{"compound": "baddeleyite (ZrO2)", "system": "vacancy-germanium pair (V_O–Ge_Zr), in its lowest form at each charge", "method": "DD-r2SCAN", "remark": "not checked against measurements", "relaxation volume in charge state 0 [Å3]": 3.1, "rate of change of formation energy with (001) in-plane biaxial tensile strain at charge 0 [meV/%]": -21, "strain derivative of the defect formation energy under uniaxial tension along [100], charge state 0 [meV/%]": 9}